Computed values

DFT-r2SCAN predicts that MgCoAl₅ (P4/mmm) has an average Mg Bader charge of 1.60 e, an average Co Bader charge of -4.11 e and an average Al Bader charge of 0.50 e.
DFT-r2SCAN predicts that MgGa (I41/a) has an average Mg Bader charge of 1.51 e and an average Ga Bader charge of -1.51 e.
DFT-r2SCAN gives Zr4N3S (P63/mmc) an average Zr Bader charge of 1.85 e, an average N Bader charge of -1.98 e and an average S Bader charge of -1.47 e.
DFT-r2SCAN predicts that ScCo₂B₂C (I4/mmm) has an average Sc Bader charge of 1.78 e, an average Co Bader charge of -0.04 e, an average B Bader charge of 0.42 e and an average C Bader charge of -2.53 e.
DFT-r2SCAN gives VNiRhIr (Pmmm) an average V Bader charge of 1.31 e, an average Ni Bader charge of 0.00 e, an average Rh Bader charge of -0.47 e and an average Ir Bader charge of -0.84 e.
DFT-r2SCAN gives Hf3Zr2Sn (Cmmm) an average Hf Bader charge of 0.19 e, an average Zr Bader charge of 0.49 e and an average Sn Bader charge of -1.55 e.
DFT-r2SCAN gives BaMnP₂S₈ (P3̄) an average Ba Bader charge of 1.56 e, an average Mn Bader charge of 1.34 e, an average P Bader charge of 1.51 e and an average S Bader charge of -0.74 e.
DFT-r2SCAN gives LuNiGe₂ (Cmcm) an average Lu Bader charge of 1.69 e, an average Ni Bader charge of -0.64 e and an average Ge Bader charge of -0.53 e.